dihafnium nitride (Hf2N) (P-3m1, trigonal) by PBEsol → density 13.50 g/cc, energy above the convex hull of competing phases 16 meV per atom, total density of states (TDOS) at EF 0.89 per eV per atom
ordered Ta1.5Nb1.5Sn (Pmm2, orthorhombic) by r2SCAN → density 11.82 g/cc, energy above the convex hull of competing phases 2 meV per atom, cohesive energy Ec 6.37 eV atom⁻¹, total density of states (TDOS) at EF 1.13 per eV per atom
PbGdFeTiO6 (P21) by r2SCAN → density 7.84 g/cc, cohesive energy Ec 5.94 eV atom⁻¹
Al3Ti5N9H2 (R3m, rhombohedral) by r2SCAN → density 3.66 g/cc, energy above the convex hull of competing phases 54 meV per atom, cohesive energy Ec 5.86 eV atom⁻¹, total density of states (TDOS) at EF 0.26 per eV per atom
Ta3W4B2 (Cmmm) by r2SCAN → density 17.06 g/cc, energy above the convex hull of competing phases 18 meV per atom, cohesive energy Ec 8.00 eV atom⁻¹, total density of states (TDOS) at EF 0.27 per eV per atom
Ga2Si2O7 (C2/m, monoclinic) by r2SCAN → density 4.47 g/cc, energy above the convex hull of competing phases 60 meV per atom, cohesive energy Ec 5.71 eV atom⁻¹
β-NaFeO2-type zinc germanium nitride by r2SCAN → density 6.05 g/cc, energy above the convex hull of competing phases -231 meV per atom, cohesive energy Ec 4.04 eV atom⁻¹
theta-tantalum nitride (P-6m2, hexagonal) by r2SCAN → density 15.03 g/cc, energy above the convex hull of competing phases 20 meV per atom, cohesive energy Ec 7.67 eV atom⁻¹, total density of states (TDOS) at EF 0.03 per eV per atom; vs experiment: TaN (hexagonal, P-62m): density 14.1 g/cm³ (directly measured, not X-ray density), cohesive energy 7.8 eV per atom (atomization enthalpy at 298 K, thermochemical cycle)
Nb4CN2S2 (P-3m1) by vdW-DF3-opt2 → density 6.58 g/cc, energy above the convex hull of competing phases 59 meV per atom, total density of states (TDOS) at EF 0.35 per eV per atom
DyMgNi4 (F-43m, cubic) by r2SCAN → density 8.43 g/cc, energy above the convex hull of competing phases -40 meV per atom, total density of states (TDOS) at EF 0.67 per eV per atom
ordered Mg0.2Hg0.8Se (I-4m2, tetragonal) by r2SCAN+rVV10 → density 7.15 g/cc, energy above the convex hull of competing phases 31 meV per atom, cohesive energy Ec 2.30 eV atom⁻¹, total density of states (TDOS) at EF 0.00 per eV per atom
SrCu9Al4 (I4/mcm, tetragonal) by r2SCAN → density 6.32 g/cc, energy above the convex hull of competing phases -9 meV per atom, cohesive energy Ec 3.91 eV atom⁻¹, total density of states (TDOS) at EF 0.41 per eV per atom
Pd2B (R-3m) by rev-vdW-DF2 → density 9.69 g/cc, total density of states (TDOS) at EF 0.268 per eV per atom; vs experiment: Pd2B (orthorhombic, Pnnm): density 9.93 g/cm³ (theoretical density)
AgAlSe2 (P212121) by r2SCAN+rVV10 → density 4.98 g/cc, energy above the convex hull of competing phases 21 meV per atom, cohesive energy Ec 3.77 eV atom⁻¹; vs experiment: AgAlSe2 (chalcopyrite, I-42d): density 5.07 g/cm³ (X-ray)
Ta3N (R-3c, rhombohedral) by r2SCAN → density 15.77 g/cc, energy above the convex hull of competing phases 59 meV per atom, cohesive energy Ec 7.88 eV atom⁻¹, total density of states (TDOS) at EF 0.56 per eV per atom
NaBiGeS4 (P4/nnc, tetragonal) by r2SCAN+rVV10 → density 3.96 g/cc, cohesive energy Ec 3.46 eV atom⁻¹
LaPtSi2 (Cmcm, orthorhombic) by r2SCAN → density 8.23 g/cc, energy above the convex hull of competing phases -23 meV per atom, cohesive energy Ec 5.84 eV atom⁻¹, total density of states (TDOS) at EF 0.33 per eV per atom
strontium metaborate (SrB2O4) (C2, monoclinic) by r2SCAN → density 3.35 g/cc, cohesive energy Ec 6.53 eV atom⁻¹
titanium(III) oxide (Ti2O3) (Pbcn, orthorhombic) by r2SCAN+U → density 4.57 g/cc; vs experiment: Ti2O3 (trigonal, R-3c): density 4.6 g/cm³
Fe8OsAl6Si9 (P-1, triclinic) by r2SCAN → density 5.93 g/cc, cohesive energy Ec 4.80 eV atom⁻¹
ZnBe3Te4 (I-42m, tetragonal) by r2SCAN+rVV10 → density 5.27 g/cc, energy above the convex hull of competing phases 10 meV per atom, cohesive energy Ec 3.39 eV atom⁻¹
Ba6Mg12Bi11Sb (P31m) by r2SCAN → density 5.73 g/cc, energy above the convex hull of competing phases 0 meV per atom, cohesive energy Ec 2.83 eV atom⁻¹
LaZn2Ga2 (I4/mmm, tetragonal) by PBEsol → density 7.18 g/cc, energy above the convex hull of competing phases -21 meV per atom, total density of states (TDOS) at EF 0.28 per eV per atom
ordered Zn2Ga0.5Al0.5 (P-3m1, trigonal) by r2SCAN → density 6.55 g/cc, cohesive energy Ec 1.99 eV atom⁻¹, total density of states (TDOS) at EF 0.298 per eV per atom
Sc4As3Te (R-3m, rhombohedral) by PBEsol → density 5.29 g/cc, energy above the convex hull of competing phases 2 meV per atom, total density of states (TDOS) at EF 0.27 per eV per atom
Rh2Ga9 (I4/m, tetragonal) by r2SCAN → density 7.27 g/cc, energy above the convex hull of competing phases 94 meV per atom, cohesive energy Ec 3.56 eV atom⁻¹, total density of states (TDOS) at EF 0.37 per eV per atom
Nd3ON2 (P-3m1, trigonal) by r2SCAN → density 7.01 g/cc, energy above the convex hull of competing phases 240 meV per atom
antimony(III) oxyfluoride (SbOF) (P21/c, monoclinic) by r2SCAN+rVV10 → density 5.47 g/cc, energy above the convex hull of competing phases -8 meV per atom, cohesive energy Ec 4.12 eV atom⁻¹
Ta8MoGa2Sn (P42/mmc, tetragonal) by r2SCAN → density 14.31 g/cc, energy above the convex hull of competing phases 101 meV per atom, cohesive energy Ec 6.64 eV atom⁻¹, total density of states (TDOS) at EF 1.14 per eV per atom
RbAg3Au2 (Cmcm) by r2SCAN → density 9.23 g/cc, energy above the convex hull of competing phases 69 meV per atom, cohesive energy Ec 2.78 eV atom⁻¹, total density of states (TDOS) at EF 0.18 per eV per atom
ordered Zr0.8Ti0.2N (I4/m, tetragonal) by r2SCAN → density 6.91 g/cc, energy above the convex hull of competing phases 49 meV per atom, cohesive energy Ec 7.04 eV atom⁻¹, total density of states (TDOS) at EF 0.37 per eV per atom
PtSi2As2 (P21/c) by r2SCAN+rVV10 → density 7.30 g/cc, energy above the convex hull of competing phases 133 meV per atom, cohesive energy Ec 4.63 eV atom⁻¹, total density of states (TDOS) at EF 0.12 per eV per atom